DFT results

At the r²SCAN level, the recoil ejection of SiCl from the surface of HCl-treated Si(111) (starting termination of one H per top Si, uptake of 0.9 HCl per nm²) (whole SiCl group kicked along the outward surface normal, 3 Si–Si bonds to the surface, group's Si atom 2.24 Å below the topmost atom, 1.15 nm² cell, 0 K) (remark: Bader's method divides the host's own bonds unreliably) shows a pre-kick Bader charge of the kicked Si of 0.60 e and a pre-recoil average Bader net charge of the silicon atoms bonded to it of 0.00 e.